- amorphous GaZnO_x (Ga/Zn = 1/2), O atom (bonded to 1 Ga and 2 Zn; 3.11 Å from the defect) at interstitial H (charge +1; as a hydroxyl; nearest metals Zn at 2.3 Å, Zn at 2.5 Å, Ga at 2.6 Å, Zn at 2.8 Å and Ga at 2.9 Å): LAK on r2SCAN geometries (remark: such values missed their lab check; a learned potential made the glass; includes a lasting rearrangement of the glass) quadrupole coupling C_Q of ¹⁷O 5.13 MHz
- a-InGaZnO (In:Ga:Zn = 1:3:2), O atom (bonded to 2 Ga and 1 Zn; 2.75 Å from the defect) at an O vacancy holding one H (charge -1; as H on metal; the missing O was bonded to 2 Ga and 1 Zn; nearest metals Ga at 1.5 Å, Ga at 1.7 Å, Zn at 2.3 Å, Ga at 3.2 Å and Ga at 3.3 Å): r²SCAN (remark: such values missed their lab check; a learned potential made the glass; metals trap two of the electrons, and in HSE06 such forms are almost never as stable as charge +1) quadrupole coupling C_Q of ¹⁷O -4.28 MHz, field-gradient asymmetry η 0.80
- a-InGaZnO (In:Ga:Zn = 2:1:3), O atom (bonded to 2 In and 2 Zn; to 2 In and 1 Zn without the defect; 3.02 Å from the defect) at interstitial H (charge -1; as a hydroxyl; nearest metals Zn at 2.5 Å, Zn at 2.5 Å, In at 2.7 Å, Ga at 2.7 Å and Zn at 3.2 Å): HSE06 on r2SCAN geometries (remark: such values missed their lab check; a learned potential made the glass; it may ionize in a larger cell; metals trap two of the electrons, and in HSE06 such forms are almost never as stable as charge +1) quadrupole coupling C_Q of ¹⁷O 3.20 MHz
- amorphous In2O3, O atom (bonded to 3 In; to 4 In without the defect; 2.56 Å from the defect) at an O vacancy holding one H (charge +1; as H on metal; the missing O was bonded to 4 In; nearest metals In at 2.0 Å, In at 2.1 Å, In at 2.2 Å, In at 2.9 Å and In at 3.5 Å): HSE06 on r2SCAN geometries (remark: such values missed their lab check; a learned potential made the glass) quadrupole coupling C_Q of ¹⁷O 4.68 MHz